When D022 NbAl3 in I4/mmm (at 5 GPa) is calculated with DFT (PBEsol) (remark: doubtful), the phonon resistivity ρ_ph perpendicular to c at T = 300 K is 18.75 μΩ cm, the c-axis resistivity due to electron-phonon scattering at 300 K is 16.20 μΩ cm, the electron-phonon mass enhancement parameter λ is 0.052 and the electron mean free path λ (300 K) is 50.76 nm.

We ran DFT (r2SCAN) on niobium indium carbide MAX phase in P6₃/mmc and found that its phonon resistivity ρ_ph perpendicular to c at T = 300 K is 20.20 μΩ cm, its c-axis resistivity due to electron-phonon scattering at 300 K is 40.68 μΩ cm, its electron-phonon mass enhancement parameter λ is 0.383 and its electron mean free path λ (300 K) is 6.574 nm.